Simulation summary

B2 TiPd (Pm-3m) by optB88-vdW => formation energy -0.49 eV/atom